Crystal, Symmetry, System, Theory, Remark, Result
Hf2CoSi2, C2/m, +1.5% biaxial strain in the (001) plane, r2SCAN, doubtful, E_strained − E_unstrained 7.775 meV/atom
Sc4N2Te3, Pnma, -3% uniaxial strain along [100], r2SCAN, -, E_strained − E_unstrained 5.760 meV/atom; uniaxial stress σ (positive in tension) -2.703 GPa
In3GaAs2Sb2, Fmm2, +1.5% biaxial strain in the (001) plane, LDA, -, E_strained − E_unstrained 3.019 meV/atom; average in-plane stress (tensile positive) 1.071 GPa
PbSnO3, C2/m, +1.5% biaxial strain in the (001) plane, rev-vdW-DF2, -, E_strained − E_unstrained 3.844 meV/atom; average in-plane stress (tensile positive) 2.708 GPa